single adatom of Ru on Co(0001) with one quarter of its top-layer sites taken by Ga by RPBE (remark: not checked against measurements; the added element's arrangement is assumed) => hopping barrier along the easiest diffusion direction 0.603 eV, exchange diffusion barrier with a surface atom 1.131 eV